Calculated properties

[SOGGA] W3Ir (Pm-3n): formation energy per atom = 0.0 eV/atom